Within r2SCAN meta-GGA, Al8LaSr3 in #160 is found to have a La 5d orbital occupancy per atom of 2.5, a La 5d-band center vs. EF (occupied states) of -1.95 eV, a La 4f orbital occupancy per atom of 0.2, a La 4f-band center vs. EF (occupied states) of -1.24 eV, an Al 3p orbital occupancy per atom of 2.4 and an Al 3p-band center vs. EF (occupied states) of -2.55 eV.
Within r2SCAN meta-GGA, In3AuBa2 in #8 is found to have an In 5p orbital occupancy per atom of 2.5 and an In 5p-band center vs. EF (occupied states) of -2.09 eV.
Sc2NiPtGa4 in Amm2 was studied in r2SCAN meta-GGA, where its Sc 3d orbital occupancy per atom equals 1.8, its Sc 3d-band center vs. EF (occupied states) equals -2.09 eV, its Ni 3d orbital occupancy per atom equals 8.9, its Ni 3d-band center vs. EF (occupied states) equals -1.97 eV, its Pt 5d orbital occupancy per atom equals 8.9 and its Pt 5d-band center vs. EF (occupied states) equals -4.09 eV.
C14H12BrClN2O4 in #4 was studied in r²SCAN+rVV10, where its C 2p orbital occupancy per atom equals 2.6, its C 2p-band center vs. VBM (occupied states) equals -5.04 eV, its H 1s orbital occupancy per atom equals 0.7, its H 1s-band center vs. VBM (occupied states) equals -5.52 eV, its O 2p orbital occupancy per atom equals 4.3 and its O 2p-band center vs. VBM (occupied states) equals -4.04 eV.
InCu2Se2S in #9 was studied in r2SCAN meta-GGA, where its Cu 3d orbital occupancy per atom equals 9.6, its Cu 3d-band center vs. EF (occupied states) equals -2.20 eV, its In 5s orbital occupancy per atom equals 1.0, its In 5s-band center vs. EF (occupied states) equals -6.50 eV, its In 5p orbital occupancy per atom equals 1.5 and its Se 4p orbital occupancy per atom equals 4.7.
Within r²SCAN+rVV10, FrBaNbS4 in P21/m is found to have a Ba 5p orbital occupancy per atom of 6.0, a Ba 5p-band center vs. VBM (occupied states) of -12.00 eV, a Nb 4d orbital occupancy per atom of 3.9, a S 3p orbital occupancy per atom of 4.8 and a S 3p-band center vs. VBM (occupied states) of -1.57 eV.
Within r2SCAN meta-GGA, ZnRhAcCa in #38 is found to have a Zn 3d orbital occupancy per atom of 10 and a Zn 3d-band center vs. EF (occupied states) of -7.34 eV.
Within r²SCAN+rVV10, C9H9N3O6 in #2 is found to have a N 2p orbital occupancy per atom of 2.8 and a N 2p-band center vs. VBM (occupied states) of -5.07 eV.
Within r2SCAN meta-GGA, TiCr3Ga2C2 in P3m1 is found to have a Ti 3d orbital occupancy per atom of 2.8, a Ti 3d-band center vs. EF (occupied states) of -2.61 eV, a Cr 3d orbital occupancy per atom of 5.0, a Cr 3d-band center vs. EF (occupied states) of -2.58 eV, a Ga 4s orbital occupancy per atom of 1.2 and a Ga 4s-band center vs. EF (occupied states) of -6.31 eV.
Within r2SCAN meta-GGA, Y2Zr3Ni2 in C2/m is found to have an Y 4d orbital occupancy per atom of 2.1, an Y 4d-band center vs. EF (occupied states) of -1.44 eV, a Zr 4d orbital occupancy per atom of 3.1, a Zr 4d-band center vs. EF (occupied states) of -1.62 eV, a Ni 3d orbital occupancy per atom of 8.8 and a Ni 3d-band center vs. EF (occupied states) of -2.45 eV.
CuSr2Ge2O7 in #113 was studied in r2SCAN meta-GGA, where its O 2p orbital occupancy per atom equals 5.1 and its O 2p-band center vs. VBM (occupied states) equals -3.24 eV.
La2Pt4Ga3Sb in P-4m2 was studied in r2SCAN meta-GGA, where its Ga 4s orbital occupancy per atom equals 1.2, its Ga 4s-band center vs. EF (occupied states) equals -6.90 eV, its Ga 4p orbital occupancy per atom equals 2.1, its Ga 4p-band center vs. EF (occupied states) equals -3.36 eV, its Sb 5s orbital occupancy per atom equals 1.5 and its Sb 5s-band center vs. EF (occupied states) equals -10.43 eV.
Fe(CO3)(SO4) in P-1 was studied in r²SCAN+U+rVV10, where its Fe 3d orbital occupancy per atom equals 5.6, its Fe 3d-band center vs. VBM (occupied states) equals -5.65 eV, its C 2p orbital occupancy per atom equals 1.3, its C 2p-band center vs. VBM (occupied states) equals -5.14 eV, its S 3p orbital occupancy per atom equals 1.2 and its S 3p-band center vs. VBM (occupied states) equals -6.40 eV.
La4GeBiS2 in #10 was studied in r²SCAN+rVV10, where its La 5d orbital occupancy per atom equals 2.0, its La 4f orbital occupancy per atom equals 0.2, its La 4f-band center vs. EF (occupied states) equals -1.92 eV, its Ge 4s orbital occupancy per atom equals 1.4, its Ge 4s-band center vs. EF (occupied states) equals -7.51 eV and its Ge 4p orbital occupancy per atom equals 3.0.
Ni2Y3Ge3 in #63 was studied in r2SCAN meta-GGA, where its Y 4d orbital occupancy per atom equals 2.1, its Y 4d-band center vs. EF (occupied states) equals -2.53 eV, its Ni 3d orbital occupancy per atom equals 8.9, its Ni 3d-band center vs. EF (occupied states) equals -1.97 eV, its Ge 4s orbital occupancy per atom equals 1.4 and its Ge 4s-band center vs. EF (occupied states) equals -8.89 eV.
Within r2SCAN meta-GGA, full-Heusler SnZrNi2 is found to have a Sn 5p orbital occupancy per atom of 3.2 and a Sn 5p-band center vs. EF (occupied states) of -3.94 eV.
Within r2SCAN meta-GGA, TaRhIr in P63/mmc is found to have a Ta 5d orbital occupancy per atom of 3.8, a Ta 5d-band center vs. EF (occupied states) of -3.62 eV, a Rh 4d orbital occupancy per atom of 8.2, a Rh 4d-band center vs. EF (occupied states) of -3.51 eV, an Ir 5d orbital occupancy per atom of 7.9 and an Ir 5d-band center vs. EF (occupied states) of -3.50 eV.
Ba2PtZn6Al in R-3m was studied in r2SCAN meta-GGA, where its Al 3p orbital occupancy per atom equals 3.6 and its Al 3p-band center vs. EF (occupied states) equals -2.62 eV.
SnRh2La in #59 was studied in r2SCAN meta-GGA, where its Sn 5s orbital occupancy per atom equals 1.3, its Sn 5s-band center vs. EF (occupied states) equals -8.03 eV, its Sn 5p orbital occupancy per atom equals 2.7 and its Sn 5p-band center vs. EF (occupied states) equals -3.02 eV.
Ni9Cr2Nb in #123 was studied in r2SCAN meta-GGA, where its Nb 4d orbital occupancy per atom equals 4.4, its Nb 4d-band center vs. EF (occupied states) equals -3.71 eV, its Cr 3d orbital occupancy per atom equals 5.1, its Cr 3d-band center vs. EF (occupied states) equals -2.30 eV, its Ni 3d orbital occupancy per atom equals 8.8 and its Ni 3d-band center vs. EF (occupied states) equals -2.22 eV.
Within r²SCAN+U, UPbTl2Br8 in #2 is found to have a Tl 6s orbital occupancy per atom of 2.0, a Tl 6s-band center vs. VBM (occupied states) of -3.40 eV, a Tl 6p orbital occupancy per atom of 0.8, a Pb 6s orbital occupancy per atom of 2.0, a Pb 6s-band center vs. VBM (occupied states) of -6.60 eV and a Pb 6p orbital occupancy per atom of 1.3.
Within r2SCAN meta-GGA, Ca2Rh3CuSb4 in P-4m2 is found to have a Rh 4d orbital occupancy per atom of 8.6, a Rh 4d-band center vs. EF (occupied states) of -2.61 eV, a Cu 3d orbital occupancy per atom of 9.8, a Cu 3d-band center vs. EF (occupied states) of -3.23 eV, a Sb 5s orbital occupancy per atom of 1.6 and a Sb 5s-band center vs. EF (occupied states) of -10.10 eV.
Within r2SCAN meta-GGA, HfTi5Fe6 in Cmmm is found to have a Hf 5d orbital occupancy per atom of 3.3, a Hf 5d-band center vs. EF (occupied states) of -2.89 eV, a Ti 3d orbital occupancy per atom of 2.9, a Ti 3d-band center vs. EF (occupied states) of -2.46 eV, a Fe 3d orbital occupancy per atom of 7.0 and a Fe 3d-band center vs. EF (occupied states) of -2.08 eV.
Within r2SCAN meta-GGA, Fe2CeGe2 in #139 is found to have a Ce 5d orbital occupancy per atom of 2.4, a Ce 5d-band center vs. EF (occupied states) of -2.65 eV, a Ce 4f orbital occupancy per atom of 1.1, a Ce 4f-band center vs. EF (occupied states) of -0.43 eV, a Fe 3d orbital occupancy per atom of 6.7 and a Fe 3d-band center vs. EF (occupied states) of -2.72 eV.